Relaxed structures from a DFT study of a Ga vacancy near the interface of pseudomorphic In0.5Ga0.5As on InP(001)

They can include metastable forms and reference structures, such as a clean host or a free molecule. Learned potentials proposed many of the starting structures, and made any amorphous part.

A periodic cell (As112Ga47In144P80, charge -1), relaxed in HSE06:
383
Lattice="11.8138 11.8138 0 -11.8138 11.8138 0 0 0 35.5036" pbc="T T T"
As -1.538 1.566 0.748
As 1.534 4.339 0.747
As -7.445 7.473 0.748
As -1.536 7.475 0.747
As 4.369 7.474 0.747
As -4.374 10.245 0.747
As 1.533 10.245 0.746
As 7.439 10.244 0.745
As -7.444 13.382 0.748
As -1.537 13.382 0.747
As 4.369 13.381 0.744
As 7.439 16.15 0.747
As -4.374 16.152 0.746
As 1.532 16.151 0.745
As -1.538 19.288 0.745
As 1.53 22.058 0.748
Ga 2.95 2.952 2.232
In -0.004 5.905 2.183
In 5.902 5.904 2.181
Ga -2.957 8.858 2.232
Ga 2.949 8.858 2.231
Ga 8.854 8.856 2.229
In -5.911 11.811 2.183
In -0.004 11.811 2.182
In 5.9 11.81 2.178
In 11.806 11.81 2.186
Ga -2.958 14.765 2.232
Ga 2.949 14.763 2.23
Ga 8.855 14.762 2.233
In -0.006 17.717 2.18
In 5.901 17.715 2.184
Ga 2.947 20.671 2.233
As -1.601 4.449 3.675
As 4.305 4.453 3.677
As -4.314 7.356 3.676
As 1.594 7.359 3.675
As -7.51 10.358 3.676
As -1.601 10.358 3.677
As 4.305 10.358 3.675
As 10.206 10.354 3.677
As -10.223 13.266 3.676
As -4.315 13.266 3.677
As 1.593 13.263 3.676
As 7.496 13.26 3.675
As -1.603 16.265 3.677
As 4.303 16.26 3.678
As -4.316 19.171 3.675
As 1.588 19.169 3.677
In -0.006 2.951 5.127
In -5.914 8.855 5.124
In -0.003 8.857 5.126
In 5.9 8.857 5.124
In -5.912 14.766 5.126
In -0.006 14.763 5.123
In 5.898 14.755 5.126
In -0.014 20.666 5.126
Ga -2.959 5.9 5.165
Ga 2.949 5.907 5.167
Ga -8.869 11.811 5.166
Ga -2.96 11.81 5.166
Ga 2.948 11.808 5.168
Ga 8.845 11.803 5.168
Ga -2.962 17.717 5.168
Ga 2.942 17.712 5.167
As -4.329 4.412 6.61
As 1.579 4.424 6.616
As -1.587 7.384 6.612
As 4.318 7.392 6.617
As -10.244 10.326 6.609
As -4.33 10.325 6.614
As 1.58 10.325 6.619
As 7.475 10.32 6.627
As -7.5 13.298 6.613
As -1.591 13.295 6.614
As 4.317 13.286 6.622
As 10.217 13.289 6.605
As -4.331 16.234 6.619
As 1.573 16.228 6.62
As -1.6 19.201 6.622
As 4.312 19.197 6.61
Ga 2.947 2.955 8.088
In -0.003 5.907 8.093
In 5.901 5.909 8.091
Ga -2.96 8.85 8.081
Ga 8.841 8.849 8.104
Ga 2.95 8.857 8.095
In -5.918 11.81 8.082
In -0.008 11.809 8.087
In 5.889 11.798 8.108
In 11.794 11.806 8.081
Ga -2.961 14.761 8.089
Ga 2.944 14.754 8.091
Ga 8.851 14.752 8.082
In -0.018 17.711 8.091
In 5.894 17.706 8.077
Ga 2.936 20.666 8.077
As -1.593 4.409 9.543
As -4.324 7.367 9.538
As -7.519 10.332 9.537
As -1.598 10.327 9.548
As -10.248 13.295 9.538
As 1.576 19.191 9.549
As 4.31 4.435 9.558
As 1.591 7.383 9.563
As 4.293 10.327 9.588
As 10.207 10.333 9.559
As -4.326 13.285 9.552
As 1.583 13.278 9.563
As 7.493 13.28 9.559
As -1.607 16.235 9.566
As 4.307 16.231 9.552
As -4.328 19.182 9.585
In -0.005 2.951 11.04
Ga -2.963 5.879 11
Ga 2.949 5.905 11.041
In -5.927 8.845 10.995
In 0.003 8.87 11.029
Ga -8.894 11.811 10.996
Ga -2.978 11.787 11.016
Ga 8.856 11.813 11.042
In -5.903 14.776 11.026
In -0.005 14.762 11.029
In 5.896 14.753 11.028
Ga 2.938 17.709 11.015
In -0.019 20.664 11.024
In 5.889 8.846 11.059
Ga 2.923 11.805 11.067
Ga -2.965 17.696 11.064
As -1.571 7.336 12.445
As -7.539 13.306 12.44
As -4.326 4.427 12.484
As 1.579 4.439 12.51
As 4.303 7.362 12.536
As -10.249 10.347 12.476
As -4.351 10.318 12.466
As 7.484 10.342 12.506
As -1.595 13.261 12.475
As 4.311 13.282 12.509
As 10.23 13.284 12.515
As 1.576 16.247 12.495
As -1.586 19.177 12.509
As 4.306 19.179 12.468
As 1.532 10.354 12.559
As -4.322 16.208 12.551
Ga -2.983 8.77 13.866
In -5.998 11.795 13.896
Ga 2.928 20.66 13.913
Ga -2.956 2.965 13.962
Ga 2.95 2.951 13.96
In -0.008 5.908 14.001
Ga 2.92 8.855 13.984
Ga 8.857 8.855 13.954
In -11.801 11.814 14.006
In 5.899 11.813 13.999
Ga -2.907 14.709 13.992
Ga 2.935 14.767 13.963
In -5.917 17.695 14.024
In -0.006 17.7 14.008
In 5.878 17.701 13.961
In -0.059 11.86 14.062
As -4.324 7.371 15.381
As -7.533 10.297 15.381
As -1.741 10.272 15.394
As 4.3 10.314 15.443
As 10.219 10.31 15.436
As -4.351 13.172 15.396
As 7.499 13.318 15.438
As 4.304 16.232 15.437
As -4.311 19.214 15.44
As 1.603 19.223 15.423
As -1.601 4.424 15.459
As 4.323 4.358 15.481
As 1.542 7.423 15.483
As -10.195 13.309 15.459
As 1.576 13.35 15.473
As -1.569 16.19 15.468
In -5.562 9.231 16.788
As -3.515 11.281 16.838
In 0.008 2.96 16.932
Ga 2.933 5.889 16.896
Ga -2.963 5.954 16.889
In 5.901 8.855 16.929
Ga -8.805 11.798 16.88
Ga 2.931 11.815 16.88
Ga 8.861 11.815 16.876
In 5.906 14.782 16.931
Ga -2.957 17.696 16.874
Ga 3.088 17.861 16.886
In 0.013 20.674 16.929
In -0.099 8.89 16.981
In -5.878 14.669 16.973
In 0.06 14.829 17.066
As -7.217 7.521 18.239
As -1.553 13.193 18.239
As -1.525 19.093 18.349
As -4.38 4.546 18.357
As 1.532 4.509 18.399
As 4.364 7.288 18.359
As -1.745 7.469 18.443
As -10.252 10.421 18.353
As 7.441 10.428 18.356
As 1.49 10.463 18.364
As -7.255 12.978 18.427
As 4.361 13.21 18.354
As 10.281 13.2 18.357
As -4.343 16.292 18.36
As 1.657 16.46 18.359
In -2.962 2.967 19.899
In -5.905 5.998 19.926
In -0.083 5.987 19.924
In -8.772 8.865 19.882
In 2.929 8.88 19.886
In -3.327 9.226 19.91
In -5.524 11.415 19.919
In -11.799 11.802 19.942
In 5.9 11.823 19.95
In -0.045 11.948 19.925
In -8.769 14.672 19.879
In -2.828 14.731 19.883
In 2.974 14.809 19.919
In -5.889 17.698 19.93
In -2.944 20.666 19.901
In 0.039 17.742 19.965
P -4.384 13.276 21.344
P -1.476 4.424 21.393
P -4.436 7.437 21.43
P 1.455 7.415 21.385
P 7.381 7.397 21.394
P -7.33 10.312 21.417
P 4.429 10.319 21.395
P -1.487 10.37 21.359
P -10.321 13.299 21.391
P 1.5 13.343 21.414
P 7.378 13.318 21.401
P -7.362 16.201 21.384
P -1.441 16.254 21.416
P 4.469 16.273 21.39
P 1.519 19.251 21.39
P -1.463 22.128 21.399
In -2.947 5.933 22.85
In 2.949 5.897 22.818
In -0.033 8.892 22.845
In -8.821 11.813 22.843
In 8.866 11.817 22.848
In -5.87 14.721 22.837
In 0.016 2.963 22.863
In -5.923 8.839 22.937
In 5.906 8.859 22.875
In -2.916 11.849 22.865
In 2.961 11.83 22.856
In 0.023 14.791 22.9
In 5.918 14.798 22.884
In -2.937 17.729 22.857
In 2.968 17.737 22.859
In 0.031 20.685 22.884
P -1.468 1.479 24.332
P 1.489 4.44 24.337
P -1.471 7.396 24.343
P 4.42 7.369 24.325
P 1.474 10.35 24.328
P 7.39 10.345 24.338
P -10.31 10.357 24.347
P -4.409 10.357 24.346
P -7.365 13.29 24.341
P 4.441 13.302 24.344
P -4.419 16.237 24.322
P -1.464 19.207 24.345
P -4.411 4.452 24.352
P -1.456 13.309 24.368
P 1.501 16.27 24.361
P 4.418 19.182 24.394
In 0.011 0.009 25.809
In -2.941 2.959 25.81
In -5.895 5.904 25.838
In 0.007 5.917 25.805
In -8.862 8.87 25.837
In -2.949 8.874 25.815
In 2.95 8.862 25.793
In 8.869 8.868 25.812
In -5.891 11.815 25.816
In 0.014 11.819 25.82
In 5.915 11.822 25.811
In -8.846 14.77 25.803
In -2.947 14.78 25.82
In 2.967 14.775 25.822
In -5.902 17.711 25.791
In 0.008 17.733 25.823
P 1.486 1.485 27.288
P -1.465 4.438 27.288
P -4.419 7.391 27.301
P 1.483 7.388 27.288
P 7.384 7.381 27.276
P -7.373 10.348 27.301
P -1.466 10.343 27.297
P 4.432 10.338 27.278
P 10.346 10.347 27.29
P -4.424 13.298 27.297
P 1.488 13.296 27.298
P 7.393 13.295 27.291
P -7.376 16.248 27.288
P 4.44 16.243 27.31
P -1.47 16.256 27.298
P 1.476 19.205 27.311
In 5.909 8.86 28.749
In 0.008 2.959 28.759
In -2.944 5.909 28.765
In 2.959 5.91 28.759
In -5.901 8.865 28.767
In 0.006 8.862 28.762
In -8.856 11.821 28.766
In -2.947 11.819 28.765
In 2.962 11.813 28.762
In 8.867 11.818 28.764
In -5.904 14.771 28.763
In 0.005 14.772 28.763
In 5.917 14.764 28.77
In -2.954 17.729 28.762
In 2.958 17.725 28.772
In -0.002 20.683 28.771
P -1.476 1.489 30.24
P -4.417 4.426 30.244
P 1.487 4.427 30.24
P -7.384 7.395 30.246
P -1.475 7.393 30.244
P 4.43 7.394 30.236
P -10.329 10.337 30.244
P -4.42 10.335 30.244
P 1.487 10.332 30.241
P 7.39 10.329 30.234
P -7.385 13.303 30.244
P -1.477 13.302 30.243
P 4.431 13.295 30.244
P -4.423 16.242 30.241
P 1.484 16.239 30.245
P -1.484 19.21 30.244
In 0.001 0.004 31.697
In -2.949 2.954 31.733
In 2.954 2.956 31.733
In -5.903 5.908 31.696
In 0.004 5.907 31.696
In 5.907 5.909 31.693
In -8.859 8.864 31.733
In -2.951 8.861 31.732
In 2.956 8.86 31.729
In 8.857 8.863 31.732
In -5.906 11.816 31.696
In 0.003 11.814 31.693
In 5.911 11.81 31.694
In -2.953 14.77 31.73
In 2.956 14.766 31.731
In -0.001 17.723 31.695
P -1.468 4.453 33.194
P 4.437 4.454 33.193
P -4.435 7.363 33.194
P 1.473 7.364 33.192
P -7.377 10.36 33.195
P -1.469 10.36 33.192
P 4.437 10.357 33.191
P 10.342 10.36 33.191
P -10.342 13.272 33.194
P -4.435 13.272 33.192
P 1.472 13.269 33.191
P 7.38 13.269 33.191
P -1.471 16.266 33.192
P 4.437 16.265 33.191
P -4.438 19.177 33.192
P 1.47 19.178 33.192
In -0.001 2.953 34.647
In -5.909 8.859 34.646
In -0.001 8.859 34.643
In 5.904 8.858 34.644
In -5.908 14.767 34.644
In -0.002 14.766 34.643
In 5.906 14.765 34.642
In -0.003 20.674 34.643
In -2.954 5.906 34.692
In 2.953 5.907 34.691
In -8.862 11.813 34.693
In -2.954 11.813 34.69
In 2.952 11.812 34.688
In 8.859 11.813 34.691
In -2.956 17.72 34.689
In 2.952 17.72 34.689

A periodic cell (As112Ga47In144P80, charge -2, net moment 1 μB), relaxed in HSE06:
383
Lattice="11.8138 11.8138 0 -11.8138 11.8138 0 0 0 35.5036" pbc="T T T"
As -1.537 1.57 0.746
As 1.533 4.341 0.747
As -7.444 7.477 0.746
As -1.538 7.478 0.746
As 4.369 7.477 0.747
As -4.374 10.248 0.747
As 1.532 10.248 0.746
As 7.439 10.248 0.746
As -7.444 13.384 0.748
As -1.538 13.384 0.747
As 4.369 13.384 0.745
As -4.374 16.154 0.748
As 1.532 16.155 0.746
As 7.439 16.156 0.745
As -1.537 19.29 0.746
As 1.533 22.062 0.746
In -0.003 0.003 2.184
Ga -2.957 2.956 2.23
Ga 2.95 2.956 2.234
In -5.91 5.909 2.184
In -0.003 5.909 2.184
In 5.904 5.909 2.185
Ga -8.863 8.863 2.233
Ga -2.957 8.863 2.234
Ga 2.95 8.863 2.232
Ga 8.857 8.862 2.232
In -5.909 11.816 2.186
In -0.003 11.816 2.185
In 5.903 11.816 2.183
Ga -2.956 14.769 2.235
Ga 2.95 14.769 2.233
In -0.003 17.722 2.185
As -1.602 4.455 3.674
As 4.306 4.456 3.677
As -4.315 7.364 3.676
As 1.593 7.365 3.675
As -7.508 10.362 3.677
As -1.602 10.363 3.677
As 4.306 10.363 3.675
As 10.212 10.362 3.674
As -10.221 13.271 3.676
As -4.314 13.271 3.678
As 1.592 13.271 3.676
As 7.499 13.272 3.673
As -1.601 16.27 3.678
As 4.306 16.269 3.675
As -4.314 19.178 3.676
As 1.593 19.178 3.676
In -0.005 2.956 5.128
In -5.911 8.864 5.131
In -0.005 8.863 5.129
In 5.902 8.864 5.128
In -5.911 14.771 5.131
In -0.005 14.769 5.131
In 5.902 14.769 5.128
In -0.005 20.678 5.128
Ga -2.959 5.908 5.168
Ga 2.948 5.911 5.168
Ga -8.864 11.817 5.17
Ga -2.958 11.817 5.172
Ga 2.949 11.817 5.168
Ga 8.855 11.818 5.164
Ga -2.958 17.724 5.17
Ga 2.949 17.723 5.169
As -4.329 4.425 6.615
As 1.577 4.428 6.614
As -1.591 7.393 6.614
As 4.317 7.395 6.615
As -10.235 10.333 6.615
As -4.329 10.334 6.618
As 1.578 10.336 6.615
As 7.485 10.338 6.612
As -7.496 13.301 6.617
As -1.591 13.302 6.618
As 4.316 13.301 6.615
As 10.225 13.297 6.612
As -4.328 16.241 6.617
As 1.579 16.242 6.616
As -1.589 19.21 6.615
As 4.317 19.207 6.616
In -0.004 0.004 8.093
Ga 2.947 2.96 8.09
In -0.007 5.911 8.091
In 5.901 5.911 8.093
Ga -8.865 8.865 8.093
Ga -2.96 8.861 8.092
Ga 2.946 8.865 8.089
Ga 8.854 8.87 8.087
In -5.91 11.821 8.099
In -0.007 11.817 8.095
In 5.899 11.817 8.093
Ga -2.963 14.77 8.098
Ga 2.947 14.771 8.092
Ga 8.853 14.765 8.085
In -0.006 17.726 8.093
In 5.9 17.723 8.093
As -1.597 4.423 9.549
As -4.324 19.213 9.549
As 4.309 4.433 9.554
As -4.326 7.389 9.556
As 1.582 7.392 9.556
As -7.505 10.339 9.555
As -1.601 10.339 9.553
As 4.305 10.341 9.558
As 10.221 10.337 9.558
As -10.225 13.295 9.555
As -4.321 13.295 9.564
As 1.581 13.3 9.557
As 7.49 13.295 9.558
As 4.308 16.246 9.558
As -1.599 16.253 9.553
As 1.587 19.202 9.557
In -0.001 2.957 11.033
Ga -2.965 5.897 11.017
Ga 2.946 5.912 11.027
In -5.911 8.873 11.04
In -0.012 8.869 11.034
In 5.896 8.864 11.035
Ga -8.857 11.823 11.037
Ga -2.957 11.811 11.046
Ga 2.939 11.82 11.032
Ga 8.856 11.815 11.028
In -5.916 14.774 11.043
In -0.018 14.77 11.039
In 5.895 14.768 11.038
Ga -2.965 17.735 11.025
Ga 2.946 17.723 11.039
In 0.001 20.677 11.042
As -4.334 4.442 12.497
As 1.582 4.444 12.496
As -1.592 7.36 12.478
As 4.307 7.383 12.499
As -10.222 10.347 12.499
As 7.486 10.349 12.495
As -4.35 10.364 12.503
As 1.559 10.362 12.505
As -7.484 13.273 12.503
As -1.622 13.317 12.495
As 4.306 13.286 12.501
As 10.228 13.281 12.495
As -4.33 16.276 12.479
As 1.573 16.257 12.498
As -1.583 19.187 12.498
As 4.319 19.193 12.496
Ga -2.957 2.956 13.943
Ga -2.992 8.837 13.92
Ga 2.932 8.87 13.949
Ga 8.855 8.855 13.947
Ga -8.846 14.772 13.942
In -5.913 5.919 14.005
In -0.006 5.913 13.991
In 5.895 5.903 13.988
Ga -8.833 8.882 13.969
In -11.805 11.817 13.992
In 5.895 11.815 13.989
In -0.033 11.869 13.993
Ga -3.066 14.746 13.994
Ga 2.924 14.764 13.964
In -0.017 17.706 14.017
In -5.836 11.916 14.068
As -1.599 4.405 15.431
As 4.335 4.381 15.445
As -4.339 7.424 15.449
As 1.586 7.412 15.442
As -1.562 10.236 15.354
As -7.451 10.318 15.433
As 4.298 10.316 15.432
As 10.22 10.311 15.428
As -10.202 13.312 15.429
As 7.498 13.317 15.43
As -1.602 16.192 15.432
As 4.299 16.221 15.429
As -4.31 19.214 15.43
As 1.602 19.225 15.424
As -4.098 13.167 15.531
As 1.556 13.346 15.464
In -5.792 14.67 16.826
In 0.012 2.952 16.916
Ga -2.952 5.928 16.863
Ga 2.966 5.892 16.865
In 5.901 8.853 16.915
Ga -8.813 11.813 16.865
Ga 2.916 11.811 16.866
Ga 8.86 11.812 16.868
In 5.896 14.771 16.928
Ga -2.952 17.688 16.869
Ga 2.949 17.726 16.882
In 0.009 20.671 16.929
In -0.018 8.863 16.971
In -5.828 8.956 17.038
In -0.11 14.699 17.048
As -4.154 10.583 18.18
As -1.713 13.014 18.203
As -4.374 4.53 18.348
As -10.26 10.431 18.345
As 7.438 10.427 18.35
As -7.379 13.182 18.336
As 4.354 13.198 18.349
As 10.282 13.199 18.35
As -4.353 16.291 18.345
As 1.521 16.329 18.338
As -1.533 19.099 18.348
As 4.385 19.117 18.335
As 1.546 4.514 18.356
As -1.569 7.301 18.386
As 4.372 7.287 18.356
As 1.504 10.462 18.383
In -2.852 14.685 19.837
In -2.956 2.959 19.898
In -0.004 5.91 19.941
In -8.841 8.857 19.905
In -3.057 8.941 19.862
In 2.938 8.871 19.891
In -5.795 11.711 19.86
In -11.799 11.809 19.943
In 5.897 11.817 19.944
In -0.092 11.937 19.907
In -8.815 14.74 19.873
In 2.936 14.777 19.907
In -5.883 17.689 19.922
In -2.949 20.666 19.898
In -5.913 5.922 19.953
In 0.007 17.713 19.954
P 1.488 1.497 21.392
P -1.466 4.404 21.404
P -4.43 7.401 21.408
P 1.471 7.403 21.401
P 7.378 7.395 21.395
P -7.351 10.322 21.384
P -1.468 10.318 21.378
P 4.435 10.313 21.402
P -4.422 13.3 21.366
P 1.474 13.311 21.411
P 7.377 13.311 21.401
P -7.367 16.215 21.395
P -1.472 16.217 21.397
P 4.437 16.223 21.404
P 1.476 19.222 21.405
P -1.467 22.13 21.399
In 2.961 5.901 22.838
In -8.836 11.807 22.834
In -2.949 11.811 22.822
In 8.863 11.813 22.849
In -2.947 17.71 22.843
In 0.013 2.947 22.881
In -2.951 5.91 22.851
In -5.907 8.858 22.883
In -0.014 8.876 22.867
In 5.91 8.853 22.881
In 2.949 11.815 22.851
In -5.881 14.741 22.856
In 0.004 14.774 22.886
In 5.906 14.769 22.891
In 2.956 17.722 22.856
In 0.005 20.674 22.891
P 1.488 4.435 24.345
P -1.475 7.377 24.346
P 4.427 7.372 24.345
P -10.322 10.348 24.343
P -4.42 10.345 24.343
P 1.482 10.339 24.347
P 7.39 10.341 24.347
P -7.379 13.284 24.341
P -1.481 13.281 24.342
P 10.338 13.282 24.346
P -4.425 16.243 24.34
P -1.482 19.189 24.348
P -4.42 4.434 24.352
P 4.428 13.28 24.353
P 1.485 16.254 24.357
P 4.427 19.19 24.355
In -2.949 2.951 25.816
In -5.904 5.906 25.817
In 0.004 5.907 25.81
In -8.858 8.861 25.816
In -2.953 8.861 25.807
In 2.954 8.858 25.81
In -11.806 11.812 25.813
In -5.9 11.81 25.808
In 0 11.815 25.808
In 5.91 11.812 25.817
In -8.851 14.763 25.807
In -2.949 14.764 25.806
In 2.956 14.767 25.817
In -5.902 17.713 25.808
In 0.001 17.723 25.818
In -2.951 20.672 25.815
P -1.471 4.43 27.295
P -4.427 7.384 27.296
P 1.478 7.381 27.295
P 7.382 7.381 27.293
P -7.379 10.339 27.295
P -1.473 10.336 27.293
P 4.433 10.334 27.295
P -10.334 13.291 27.293
P -4.429 13.29 27.293
P 1.476 13.288 27.295
P 7.387 13.288 27.297
P -7.38 16.242 27.294
P -1.476 16.243 27.294
P 4.435 16.243 27.299
P 1.476 19.2 27.299
P -1.472 22.151 27.295
In 0.004 2.953 28.762
In -2.951 5.907 28.763
In 2.956 5.905 28.762
In -5.905 8.861 28.762
In 0.001 8.86 28.76
In 5.908 8.858 28.762
In -8.857 11.814 28.763
In -2.952 11.813 28.76
In 2.954 11.813 28.763
In 8.864 11.812 28.766
In -5.904 14.765 28.761
In 0.001 14.767 28.762
In 5.91 14.766 28.765
In -2.953 17.72 28.763
In 2.955 17.721 28.765
In 0.001 20.675 28.766
P -1.479 1.484 30.244
P -4.423 4.424 30.243
P 1.484 4.423 30.243
P -7.388 7.392 30.243
P -1.48 7.391 30.242
P 4.426 7.39 30.243
P -10.331 10.332 30.244
P -4.424 10.331 30.242
P 1.482 10.329 30.242
P 7.389 10.329 30.242
P -7.387 13.299 30.243
P -1.482 13.298 30.242
P 4.426 13.297 30.243
P -4.425 16.237 30.243
P 1.482 16.237 30.242
P -1.482 19.205 30.243
In 0.001 0.001 31.697
In -2.952 2.954 31.732
In 2.955 2.954 31.732
In -5.906 5.908 31.695
In 0.001 5.907 31.695
In 5.907 5.906 31.695
In -8.86 8.861 31.732
In -2.953 8.861 31.73
In 2.953 8.86 31.731
In 8.86 8.86 31.733
In -5.906 11.814 31.695
In 0 11.814 31.694
In 5.907 11.813 31.695
In -2.953 14.767 31.731
In 2.953 14.767 31.731
In 0 17.721 31.695
P -1.471 4.453 33.193
P 4.436 4.452 33.194
P -4.437 7.364 33.192
P 1.47 7.364 33.193
P -7.378 10.36 33.193
P -1.472 10.359 33.192
P 4.435 10.359 33.192
P 10.342 10.359 33.193
P -10.343 13.271 33.194
P -4.437 13.27 33.193
P 1.47 13.27 33.192
P 7.377 13.27 33.192
P -1.472 16.266 33.192
P 4.435 16.266 33.192
P -4.437 19.177 33.193
P 1.47 19.177 33.192
In -0.001 2.955 34.645
In -5.908 8.862 34.645
In -0.001 8.862 34.645
In 5.905 8.861 34.645
In -5.908 14.768 34.646
In -0.002 14.768 34.645
In 5.905 14.768 34.644
In -0.001 20.675 34.645
In -2.954 5.909 34.691
In 2.952 5.908 34.692
In -8.861 11.815 34.692
In -2.954 11.815 34.692
In 2.952 11.815 34.69
In 8.859 11.815 34.691
In -2.955 17.721 34.692
In 2.952 17.722 34.691
